Computed values

1. Fe4Co3Ni (space group Cmmm), +0.75% uniaxial strain along [010]: SevenNet-0 (machine-learned potential) (remark: doubtful: it relaxed to a cell whose proportions differ from the given one's by over 8%) uniaxial stress, positive in tension -0.232 GPa
2. Ni2YB2C (space group #139), ε = -3% along [001], all other strain components zero: DFT (PBEsol) (remark: doubtful) uniaxial stress, positive in tension -8.781 GPa
3. NiCoSi4 (space group #166), ε_[0001] = +1.5%, uniaxial: DFT (PBEsol) (remark: doubtful) uniaxial stress, positive in tension 3.769 GPa
4. GeSnSi4N8 (space group P1), +2.4% uniaxial strain along [100], other dimensions held: DFT (PBEsol) uniaxial stress, positive in tension 9.763 GPa
5. Co2SrP2 (space group #139), ε_[001] = -0.8%, uniaxial: DFT (PBEsol) (remark: doubtful) uniaxial stress, positive in tension -0.612 GPa
6. SrSi6N8 (space group Imm2), -4.5% uniaxial strain along [001], other dimensions held: r2SCAN meta-GGA uniaxial stress, positive in tension -18.20 GPa
7. AlCuNiRu (space group #99), ε = +2% along [001], all other strain components zero: DFT (PBEsol) (remark: doubtful) uniaxial stress, positive in tension 5.063 GPa
8. ordered Ge0.25Si0.75O2 (space group #71), ε_[010] = -4.5%, uniaxial: DFT (PBEsol) uniaxial stress, positive in tension -28.41 GPa
9. GaScIn2O6 (space group #146), ε = -2.4% along [11-20], all other strain components zero: DFT (PBE) uniaxial stress, positive in tension -7.208 GPa
10. NiMn3N (space group #123), ε_[110] = +1%, uniaxial: DFT (PBEsol) (remark: doubtful) uniaxial stress, positive in tension 3.235 GPa
11. ordered Ge0.625Sn0.375 (space group #156), ε_[0001] = -3.6%, uniaxial: DFT (PBE) uniaxial stress, positive in tension -3.891 GPa
12. h-WO3 (space group #191), ε = +3% along [1-100], all other strain components zero: DFT (PBEsol) uniaxial stress, positive in tension 10.96 GPa
13. GeSiO4 (space group I-4), +2% uniaxial strain along [001], other dimensions held: rigid-ion Morse (force field) (remark: doubtful) uniaxial stress, positive in tension 3.022 GPa
14. CdNi3O4 (space group Pm-3m), +1% uniaxial strain along [111], other dimensions held: DFT (PBEsol) uniaxial stress, positive in tension 2.424 GPa
15. Li2PbSn (space group P4/mmm), -1.5% uniaxial strain along [110]: vdW-DF-cx uniaxial stress, positive in tension -0.610 GPa
16. Ruddlesden–Popper Ir2Sr3O7 (space group #68), ε = +2% along [100], all other strain components zero: r2SCAN meta-GGA uniaxial stress, positive in tension 3.916 GPa
17. Sn4GeSi7 (space group #8), ε_[010] = +1%, uniaxial: GFN1-xTB (tight binding) uniaxial stress, positive in tension 0.592 GPa
18. ZnNaP (space group #129), ε_[001] = +1.5%, uniaxial: DFT (PBE) uniaxial stress, positive in tension 0.850 GPa
19. wurtzite GaN (space group P63mc), +2% uniaxial strain along [1-100]: WC (remark: doubtful) uniaxial stress, positive in tension 5.349 GPa
20. GeSi2N4 (space group Pm), +1.5% uniaxial strain along [100], other dimensions held: DFT (PBE) uniaxial stress, positive in tension 5.126 GPa
21. NiMn (space group #38), ε_[010] = +2%, uniaxial: DFT (PBEsol) (remark: doubtful) uniaxial stress, positive in tension 3.311 GPa
22. SrC2-II (space group C2/c), -1% uniaxial strain along [001]: optB88-vdW uniaxial stress, positive in tension -0.293 GPa
23. O3-CoNaO2, ε_[1-100] = +2.4%, uniaxial: r2SCAN meta-GGA uniaxial stress, positive in tension 7.360 GPa
24. W2Ta2Se7Te (space group #1), ε_[001] = +0.8%, uniaxial: r2SCAN+D3(BJ) uniaxial stress, positive in tension 1.105 GPa